DFT results

## rhombohedral Ag₂Al₃(101̄1) surface (R3̄m), 7.6 Å film
HSE06 results
remark: doubtful: it includes the strain energy of another functional's geometry
surface formation energy: 0.93 J/m^2

## tetragonal Pt₄PdZn₅(110) surface (P4/mmm), 8.0 Å film
PET-MAD-S 1.6 (machine-learned potential) results
surface formation energy: 1.63 J/m^2

## trigonal LiLuTe₂(112̄0) surface (P3̄m1), 6.3 Å film
HSE06 results
surface formation energy: 0.68 J/m^2

## hexagonal Mg₃PdAl₃Ge₂(101̄0) surface (P6̄2m), 11.7 Å film
r²SCAN+rVV10 results
remark: doubtful: it includes the strain energy of another functional's geometry
surface formation energy: 1.08 J/m^2

## orthorhombic CsK₂Br₃(010) surface (Immm), 10.3 Å film
PBEsol results
surface formation energy: 0.09 J/m^2

## monoclinic Sc₂Co₂Si(010) surface (C2/c), 10.0 Å film
r²SCAN+rVV10 results
remark: doubtful: it includes the strain energy of another functional's geometry
surface formation energy: 2.04 J/m^2

## monoclinic SrTcO₃(001) surface (C2/m), 12.3 Å film
r2SCAN results
surface formation energy: 1.12 J/m^2

## monoclinic InAl₂P₃(010) surface (Cc), 5.9 Å film
MACE-MPA-0+D3(BJ) (machine-learned potential) results
surface formation energy: 0.96 J/m^2